Computed values

[rVV10] CdI2-type CoBr2, sheet, 4-layer slab: electron affinity = 5.80 eV
[PBEsol+SOC] Fe3Co5 in P3m1, Au substituting for Co (site 1 of 5), 20% Au: density of states within about 0.4 eV of the Fermi level = 1.222 states/eV per atom, largest spin moment on one atom = 2.694 μB, largest orbital moment on one atom, in size = 0.108 μB
[optB88-vdW] ordered In0.4Ga0.6P0.8Sb0.2 in Cm, Se at the P position (site 4 of 4), 1 of 12 replaced (remark: doubtful: it includes the strain energy of another functional's geometry): substitution energy = 0.18 eV
[PET-OMat-S (machine-learned potential)] GeSe in Imm2, (010) face, slab thickness = 15.8 Å: surface energy = 0.14 J/m²